Calculated properties

crystal	symmetry	system	method	result
Ba2HF3	R3m	(11-20)-oriented surface, 6.6 Å film	PBE0@PBE	electron affinity 0.42 eV
Ti3NbAl2C2	P3m1	(11-20) surface, 6.1 Å film	DFT (PBE)	γ_surf 2.44 J/m2